Q: What does PBE+D3(BJ) give for 6R-TaS2 (R3m)?
A: The density of states within about 0.4 eV of the Fermi energy is 0.509 states/eV per atom.

Task: estimate the DFT-PBEsol result for ordered Hf0.5Ti0.5 (P-3m1) (superlattice, 2/2 stacking).
Answer: density of states within about 0.4 eV of the Fermi energy 1.098 states/eV per atom, isotropically averaged Drude plasma energy 3.618 eV, ωp (basal plane) 3.808 eV, c-axis Drude plasma frequency 3.203 eV, orientation-averaged ρλ product 14.11 10⁻¹⁶ Ω m² and basal-plane ρλ 13.34 10⁻¹⁶ Ω m²